## monoclinic Zr₃HfSi₄ (Pm, No. 6)
GGA-PBEsol results
bulk modulus: 154 GPa

## cubic TaPtGa (F4̄3m, No. 216)
GGA-PBEsol results
bulk modulus: 195 GPa

## rhombohedral Hf₂CSe (R3m, No. 160)
GGA-PBEsol results
bulk modulus: 175 GPa

## trigonal GeHf₂C₃ (P3m1, No. 156)
MACE-MPA-0 (machine-learned potential) results
bulk modulus: 141 GPa

## B11 TiAu
GGA-PBEsol results
bulk modulus: 162 GPa

## monoclinic AlGaN₂ (Cm, No. 8)
PET-OMAD-S (machine-learned potential) results
bulk modulus: 189 GPa

## cubic Mn₇Pd (Im3̄m, No. 229)
HSE results
bulk modulus: 71 GPa

## orthorhombic Ta₄PdPt₅ (Amm2, No. 38)
GGA-PBEsol results
bulk modulus: 256 GPa